Simulation summary

[HSE] barium silver oxide (BaAg2O2) (space group I4_1/amd): energy at which optical absorption first reaches 10 per micrometre = 3.600 eV, R(589 nm) = 15.87 %, n(589 nm) = 2.324, extinction coefficient at 589 nm = 0.000, n(193 nm) = 1.756, extinction coefficient at 193 nm = 1.382
[mBJ] Ag2CdSnS3Se (space group Cm): energy at which optical absorption first reaches 10 per micrometre = 2.522 eV, R(589 nm) = 19.77 %, n(589 nm) = 2.570, extinction coefficient at 589 nm = 0.261, n(193 nm) = 2.346, extinction coefficient at 193 nm = 1.290